DFT results

- VSeTe (space group P-3m1): rev-vdW-DF2 D(EF) 0.210 states/eV per atom, electron spin polarization in an energy window around EF -43.94 %, highest spin moment of any atom 0.850 μ_B
- CoB (space group Pnma, no. 62): r2SCAN D(EF) 0.116 states/eV per atom
- NiRuGe2 (space group P2_1, no. 4), (100)-oriented surface, 4.8 Å film: PBE D(EF) 0.450 states/eV per atom
- BaSi (space group Cmcm, no. 63), (001)-oriented surface, 4.1 Å film: PBE D(EF) 1.045 states/eV per atom
- PtRu2GaAl2 (space group Cmmm), (100) surface, 6.4 Å film: PBEsol D(EF) 0.695 states/eV per atom
- B2 FeCo, (110)-oriented surface, 16.1 Å film: r2SCAN D(EF) 0.343 states/eV per atom, electron spin polarization in an energy window around EF -31.84 %, highest spin moment of any atom 3.153 μ_B
- β-tin-type InSb, (100)-oriented surface, 11.9 Å film: PBE (remark: doubtful) D(EF) 0.442 states/eV per atom
- NiPtGe2 (space group Pmn2_1, no. 31), (100)-oriented surface, 3.7 Å film: optB88-vdW D(EF) 0.357 states/eV per atom
- La3PTe2 (space group I4/mmm), (110) surface, 9.5 Å film: PBEsol (remark: doubtful) D(EF) 0.373 states/eV per atom
- PtNiGeSi, (010) film, about 12 Å thick, with Pd for the outermost Pt: r2SCAN D(EF) 0.413 states/eV per atom
- rock-salt AlAs (space group Fm-3m, no. 225), (110)-oriented surface, 13.0 Å film: rVV10 D(EF) 0.294 states/eV per atom
- TiSnSe4 (space group P2/m), sheet, 2 layers: PBE (remark: doubtful) D(EF) 0.214 states/eV per atom